Simulation summary

crystal & space group & system & method & calculated band gap [eV] \\
\hline
Ga$_4$Al$_3$N$_4$P$_3$ & Imm2 & +4.5% uniaxial strain along [010], other dimensions held & BEEF-vdW & 0.00 \\